Calculated properties

We ran one-shot HSE06 on r2SCAN+rVV10 orbitals and geometries on a vacuum-separated ZrO₂ (101) slab containing 5 cation planes and constructed from the tetragonal structure (space group P42/nmc) (indices based on a 3.6 × 3.6 × 5.2 Å unit cell, +3% in-plane biaxial strain, no adsorbates) (remark: not checked against measurements; it may have no barrier to the lower form; only metastable) and found that its surface formation energy (mean of both faces, relative to the equally strained crystal) is 1.3 J m⁻² and its energy with respect to strain-free monoclinic bulk (P21/c) is 517.4 meV per cation. When the etch step (*Si)SiCl3 + Cl(g) → *Si• + SiCl4(g) (Cl• breaking the last Si-Si back bond; once the site has reacted with 2 HCl) on Si(100)-(2×1), with one H on each dimer atom (1.18 nm² cell) is calculated with r2SCAN+rVV10 (remark: this method missed its lab check on barriers; a barrierless path may exist; its electronic state is in doubt; semilocal DFT tends to lower or remove radicals' barriers; the saddle covers only a later part of the step; the saddle covers only part of the step), the reverse barrier from the adsorbed products is 1.61 eV. When the gas-phase DEA pathway from Be(OH)₂ to the fragment anion OH⁻ and its neutral counterpart Be(OH) is calculated with PBE0-D3(BJ)//ωB97X-D3(BJ) (remark: not checked against measurements), the thermochemical onset at 0 K is 4.09 eV. We ran r2SCAN+rVV10 on a single Mo adatom on two layers of pseudomorphic Pd on Ru(0001) (remark: functionals disagree on its spin; the added element's arrangement is assumed) and found that its distance to the closest Pd atom at the transition state for the easiest surface hop is 2.43 angstrom, its height h at the TS of the most favorable hop, above the top atom of the clean surface is 1.88 angstrom, its q_Bader(TS), lowest-barrier hop is 0.75 e and its magnitude of the adatom's Hirshfeld spin moment at the transition state of the lowest-barrier hop is 3.22 Bohr magnetons. When Cd substituting for Ga at the (111) coherent twin boundary in GaSb (gallium antimonide) (#216) (twinned by rotation, not reflection, net charge -1) is calculated with DFT-r2SCAN (remark: not checked against measurements), the dopant segregation energy at the site closest to the fault plane, taken from the side of the polar fault with the lower dopant energy, negative values meaning segregation is favored is -0.008 eV. When the elementary step CHOH* + * → HCO* + H* on Mo(111) is calculated with harmonic transition-state theory on r2SCAN+rVV10//rev-vdW-DF2 (remark: the same calculation in rev-vdW-DF2 missed its lab check on barriers), the log10 of the rate constant of the forward reaction in s⁻¹ at 200 °C is 10.4, the log10 of the rate constant of the forward reaction in s⁻¹ at 300 °C is 10.9, the log10 of the rate constant of the forward reaction in s⁻¹ at 400 °C is 11.3 and the lg(k_rev/s⁻¹) at 300 °C, site-normalised, unit coverages is 0.8. When Cl atom elimination from CClBr₃ upon gas-phase electron capture to leave the CBr₃⁻ anion is calculated with B2GP-PLYP-D3(BJ)//ωB97X-D3(BJ) (remark: not checked against measurements), the thermochemical onset at 0 K is 0.58 eV. When the reaction Al(Me-amd)(C2H5)2* → Al(Me-amd)(C2H5)* + C2H5* on Al-terminated RuAl(100) (Me-amd: N,N'-dimethylacetamidinate) is calculated with RPBE//rev-vdW-DF2 (remark: this method puts whole depositions too far uphill), the reaction energy with each species adsorbed separately is -0.30 eV. When TS2 of the aqueous Ge(OH)₃-OGeH₃ + H2O reaction (Ge–O cleavage, cluster model of GeO₂) (3 further explicit waters, in pure water, associative path; at this point: 2 H transfers) is calculated with ωB97M-V/SMD//B3LYP-D4, the WBI of the Ge–O bond to the leaving group is 0.68, the IAO-derived charge of the germanium center is 1.71 e and the IAO atomic charge on the departing O atom is -0.93 e. We ran r2SCAN ΔSCF on r2SCAN+rVV10 geometries on an O atom (bonded to N) of intact adsorbed N2O on am-HfO₂ with a surface OH concentration of 6.7 per nm² (adsorption density 0.84 nm⁻²) (remark: its lab check passed, but had no case like this; one small patch, and a learned potential made the glass; less sure, as electrons probably drifted into a level that the hole pulls down) and found that its binding energy E_b of the oxygen 1s level with respect to the vacuum level of the surface without adsorbates (calibrated to one measured line) is 540.17 eV, its O 1s CLS relative to the substrate component is 5.82 eV and its core-hole screening contribution to the O 1s BE shift relative to the substrate signal is 1.53 eV. When the transformation of HF plus SiCl₂(OH)₂ into HCl plus SiFCl(OH)₂ under aqueous conditions (pure water as a continuum only, non-dissociated solutes at 1 mol/L) is calculated with r2SCAN-D4/SMD//B3LYP-D4 (remark: checked against only a few measurements; the continuum hydrates HF too weakly), the G(products) − G(reactants) at 25 °C is -46.5 kJ mol⁻¹. When wurtzite AlN(0001) sandwiched between short-circuited Zr(0001) electrodes (8 cation planes thick, hcp Zr strained to fit the film, single domain, at the interface that the polarization points away from) is calculated with r2SCAN+rVV10 (remark: not checked against measurements; an electrode reconstructed; an interface reacted), the height of the first electrode layer above the film's outermost cations is 2.26 angstrom, the electrode rumpling (first atomic layer) is 0.00 angstrom, the area-normalized Bader charge of the adjacent half-electrode is 27.56 e/nm², the mean Bader charge q_Bader of the film's outermost N is -1.86 e and the Δz_max of the film's N beyond its outermost cations is 3.61 angstrom. We ran PBEsol ΔSCF on HSE06 geometries on a Si atom (bonded to 3 O at 1.61 to 1.64 Å and 1 Si at 2.40 Å; bonded to the added O; 0.3 Å into the Si from the interface) at interstitial O (charge 0; 0.9 Å into the Si from the interface) in a stack of Si₄O₅N₂/Si(001) stack (remark: atoms' shifts narrowly missed their lab check; one small model of the interface; the frozen core made Si's shifts 12% too large in test molecules) and found that its ΔBE(Si 2p) vs. the interior mean of defect-free Si is 2.32 eV, its Si 2p binding energy shift due to initial-state effects, relative to the line averaged over the silicon interior before the defect is introduced is 1.25 eV and its core-hole relaxation contribution to the Si 2p photoelectron binding-energy shift, with zero at the mean line inside the defect-free silicon is 1.07 eV. When [CrCl₅(H₂O)]²⁻(aq) (octahedral, spin multiplicity 4) is calculated with B3LYP-D4/C-PCM with no outer waters, the length of the O–H bond to the most positive H atom is 0.974 angstrom, the zero point energy E_ZP is 80.2 kJ mol⁻¹ and the CN(Cr) is 6. We ran PBE0-D3(BJ)//ωB97X-D3(BJ) on the electron-induced ion-pair dissociation of gaseous Cr(CO)₅ into CO⁺ and Cr(CO)₄⁻ (remark: not checked against measurements) and found that its thermochemical onset at 0 K is 13.95 eV. When an In atom (bonded to 6 O; 3.88 Å from the defect) at an O vacancy (charge 0; the missing O was bonded to 1 Ga and 2 Zn; nearest metals Ga at 1.4 Å, Zn at 1.8 Å, Zn at 1.9 Å, Ga at 2.9 Å and Ga at 3.0 Å) in InGaZnO₄ (amorphous, quench rate = 3 K/ps) is calculated with HSE06 on r2SCAN geometries (remark: such values missed their lab check, which had only other elements; a learned potential made the glass), the ¹¹⁵In NMR quadrupolar coupling parameter C_Q is 196 MHz. We ran LAK on C49 titanium disilicide (remark: not checked against measurements) and found that its ballistic conductance per unit area across the (111) plane is 0.379 ×10¹⁵ S/m² and its ballistic conductance per area, mean over all planes is 0.332 ×10¹⁵ S/m². We ran r2SCAN on r2SCAN+rVV10 geometries on the reaction Si-Si + HCl → Si-Cl + H-Si of one molecule with one Si-Si bond in amorphous hydrogenated silicon carbide (a-SiC:H) containing 42 at.% hydrogen (Si₄₀C₄₄H₆₀ model) (at one 2.4 Å bond selected for low transition-state energy, attacked Si coordinated by 3 C and 1 Si, leaving Si by 3 C and 1 Si, its other bonds at 96°, 101° and 118° to the breaking bond) (remark: barely checked against measurements; the glass is a bond-switching model; probably about 0.2 eV too low, to judge by coupled cluster on molecules) and found that its energy of the transition state with respect to the separated reactants (free molecule and glass) is 0.56 eV and its E_TS − E(lowest state of the molecule beside the bond) is 0.59 eV. When Heᵢ in W (tungsten) (#229) (most stable configuration on the diffusion path) is calculated with DFT-PBEsol (remark: this method missed its lab check), the relaxation volume is 5.2 Å3. We ran transition-state theory with Eckart tunneling on ωB97M-V//ωB97X-D3(BJ) on the gas-phase silylation Si(CH3)3(N(CH3)2) + SiH4 → CH3Si(CH3)2SiH3 + HN(CH3)2 (remark: not checked against measurements) and found that its log10(k_∞/cm³ molecule⁻¹ s⁻¹) at 100 °C is -40.8, its log10(k_∞/cm³ molecule⁻¹ s⁻¹) at 200 °C is -35.1, its log10(k_∞/cm³ molecule⁻¹ s⁻¹) at 300 °C is -31.3 and its log10(k_∞/cm³ molecule⁻¹ s⁻¹) at 400 °C is -28.6. When the cyclic fragment cyclo[CH₂CH₂CH₂CH₂CH₂] adsorbed on the θ-CuAl₂(001) surface with Al termination is calculated with optB88-vdW//rev-vdW-DF2 (remark: the same calculation in rev-vdW-DF2 missed its lab check on binding energies), the harmonic free energy of adsorption at 10 Pa and 200 °C is 0.64 eV, the harmonic free energy of adsorption at 10 Pa and 300 °C is 0.86 eV and the harmonic free energy of adsorption at 10 Pa and 400 °C is 1.08 eV. When SiCl₃OCH(CH₂N(CH₃)₂)(CH₃)* → SiCl₃* + dmap* on the Ni/Si-terminated NiSi(111) surface (dmap: 1-dimethylamino-2-propoxide) is calculated with r2SCAN+rVV10//rev-vdW-DF2 (remark: the same calculation in rev-vdW-DF2 missed its lab check; it probably has a faster way to split; only an estimate, as no saddle converged), the intrinsic activation energy of the surface step, from the adsorbed reactant is 1.28 eV and the E_TS − E(gas-phase reactant) is -0.42 eV. We ran rev-vdW-DF2 on Ta(C₂H₅)Br₄_ads → Ta(C₂H₄)Br₄_ads + H_ads on aluminum-terminated Al₃Ta(110) (remark: this method missed its lab check; the barrier may be too low, as DFT didn't follow the whole path) and found that its intrinsic activation energy of the surface step, from the adsorbed reactant is 0.54 eV. We ran optB88-vdW//rev-vdW-DF2 on the reaction Zr(CH3NCH2)* → Zr* + CH3NCH2* on Si-terminated ZrSi2(021) (axes c < a < b) (remark: this method puts whole depositions too far uphill) and found that its reaction energy with each species adsorbed separately is 0.17 eV.